compound  space group  system  method  remark  result  lab value
TaZr2TiO8  No. 12  -  MACE-MPA-0 (machine-learned potential)  -  frequency of the lowest Γ-point optical mode (negative values denote imaginary frequencies) 40.91 cm^-1  -
barium iron niobate  No. 123  -  DFT-PBEsol  not the ground state  frequency of the lowest Γ-point optical mode (negative values denote imaginary frequencies) 100.5 cm^-1  -
half-Heusler ZrCoBi  -  +1.5% uniaxial strain along [110]  DFT (LDA)  -  frequency of the lowest Γ-point optical mode (negative values denote imaginary frequencies) 180.4 cm^-1  -
boron antimonide  No. 187  -  r²SCAN+rVV10  -  frequency of the lowest Γ-point optical mode (negative values denote imaginary frequencies) -129.7 cm^-1  -
NiAs-type niobium monosulfide  -  +1% biaxial strain in the (0001) plane  CHGNet 0.3.0 (machine-learned potential)  -  frequency of the lowest Γ-point optical mode (negative values denote imaginary frequencies) -91.75 cm^-1  -
indium monotelluride  -  nanosheet, on the lattice of InSe  PET-OMAD-S+D3(BJ) (machine-learned potential)  -  frequency of the lowest Γ-point optical mode (negative values denote imaginary frequencies) 25.36 cm^-1  -
Al2NP  P3m1  -  PET-OMat-S (machine-learned potential)  -  frequency of the lowest Γ-point optical mode (negative values denote imaginary frequencies) 149.5 cm^-1  -
wurtzite cadmium oxide  -  -  DFT-r2SCAN  -  frequency of the lowest Γ-point optical mode (negative values denote imaginary frequencies) 57.67 cm^-1  -
ScBCO  -  nanosheet  PET-OMat-S (machine-learned potential)  -  frequency of the lowest Γ-point optical mode (negative values denote imaginary frequencies) -281.7 cm^-1  -
HfTiS4  P-3m1  +2.4% uniaxial strain along [0001]  PBE+D3(BJ)  -  frequency of the lowest Γ-point optical mode (negative values denote imaginary frequencies) 14.12 cm^-1  -
In2Ga2SSe3  No. 156  -3% uniaxial strain along [11-20], other dimensions held  PBE+D3(BJ)  -  frequency of the lowest Γ-point optical mode (negative values denote imaginary frequencies) 18.01 cm^-1  -
InGaAs2N4  P3m1  -  PET-OMAD-S (machine-learned potential)  -  frequency of the lowest Γ-point optical mode (negative values denote imaginary frequencies) 61.40 cm^-1  -
TaNb3P4  No. 5  +3% biaxial strain in the (001) plane  DFT-PBEsol  -  frequency of the lowest Γ-point optical mode (negative values denote imaginary frequencies) 135.5 cm^-1  -
MoPb2  No. 180  -  PET-MAD-S 1.6 (machine-learned potential)  -  frequency of the lowest Γ-point optical mode (negative values denote imaginary frequencies) 30.80 cm^-1  -
LiScAuSn  No. 216  -  PET-OMat-S (machine-learned potential)  -  frequency of the lowest Γ-point optical mode (negative values denote imaginary frequencies) 105.1 cm^-1  -
PtSeTe  No. 156  -  PBE+D3(BJ)  -  frequency of the lowest Γ-point optical mode (negative values denote imaginary frequencies) 122.9 cm^-1  -
hcp Cd  P63/mmc  -  DFT (LDA)  -  frequency of the lowest Γ-point optical mode (negative values denote imaginary frequencies) 53.68 cm^-1  -
OsGe  No. 198  +0.8% biaxial strain in the (111) plane  DFT-PBEsol  -  frequency of the lowest Γ-point optical mode (negative values denote imaginary frequencies) 94.24 cm^-1  -
bismuth sulfide  -  nanosheet  DFT-PBE  -  frequency of the lowest Γ-point optical mode (negative values denote imaginary frequencies) 36.41 cm^-1  -
Hf2NS  Pmm2  -  MACE-MPA-0 (machine-learned potential)  -  frequency of the lowest Γ-point optical mode (negative values denote imaginary frequencies) 93.12 cm^-1  -
CsCl-type rubidium bromide  -  +0.75% uniaxial strain along [110]  DFT-PBE  -  frequency of the lowest Γ-point optical mode (negative values denote imaginary frequencies) 58.60 cm^-1  -
PbSi3C4  No. 156  -0.75% uniaxial strain along [11-20]  MACE-MPA-0 (machine-learned potential)  -  frequency of the lowest Γ-point optical mode (negative values denote imaginary frequencies) 91.41 cm^-1  -
CdCl2  R-3m  +2% biaxial strain in the (0001) plane  PBE+D3(BJ)  -  frequency of the lowest Γ-point optical mode (negative values denote imaginary frequencies) 125.7 cm^-1; ε∞ (isotropic average) 3.465; directionally averaged long-wavelength refractive index 1.861  unstrained CdCl2 (R-3m): refractive index = 1.714 (at 589 nm, least principal value)
W2SeTe3  -  nanosheet  DFT-PBE  -  frequency of the lowest Γ-point optical mode (negative values denote imaginary frequencies) 74.06 cm^-1  -